At the r2SCAN+D3(BJ) level, Se-site Te (Te(Se)) in 1T-Se2V (P-3m1, trigonal) (1 in 18) (remark: doubtful: it includes the strain energy of another functional's geometry) shows a substitution energy of 0.74 eV. According to vdW-DF, Se-site I (ISe) in Cd6SeTe5 (P1, triclinic) (1 in 4) (remark: doubtful: it includes the strain energy of another functional's geometry) has a substitution energy of 0.48 eV.